{"formula": "near-interfacial V_Si center in a Si4O5N2-on-Si(001) stack", "case": "8.9 Å into the Si from interface 2, at a site bonded to 4 Si", "xc": "HSE06", "remark": "one site in one model; shallow levels aren't counted; a nearby site is lower; a lower state of another sort isn't counted; the defect moves or rebonds away from this site; a broken-symmetry spin state", "stable charge state at the Si VBM [e]": 1, "q(E_F = E_C), Si [e]": -2}
{"formula": "regular Si-Si bond with added F near the interface of SiO2 on Si(001)", "case": "at a depth of 0.2 Å in amorphous SiO2 from interface 2", "xc": "HISS", "remark": "one site in one model; shallow levels aren't counted; the passivant doesn't stay bonded at the defect", "stable charge state at the Si VBM [e]": 1, "q(E_F = E_C), Si [e]": -1}